DFT results

[r2SCAN+rVV10] clean (-111)-oriented monoclinic HfO2 surface, O atom (bonded to C, and to Hf of the surface; O-C 1.17 Å, O-surface Hf 2.41 Å; one of 2 alike) of intact adsorbed W(CO)6, areal coverage of 0.76 per square nanometer: height relative to the topmost heavy atom of the surface before adsorption = 1.3 Å
[r2SCAN+rVV10] adsorbate-free Pt (111) facet, F atom (in F5W; bonded to W; F-W 1.87 Å) of the adsorbed product of the step WF6 → WF5* + F*, areal coverage of 0.94 per square nanometer (remark: the program warned about the relaxation's electronic state; the product may have lower forms): height relative to the topmost heavy atom of the surface before adsorption = 4.6 Å